Computed values

1. orthorhombic Ta6NbMo intermetallic (Cmmm, No. 65), point defect W(Mo), 1-in-4 replacement: v2-sregTM N(E) within ~0.4 eV of E_F 1.245 states/eV per atom
2. Mn2AlSi (P4/mmm): DFT-PBEsol bulk modulus B 197 GPa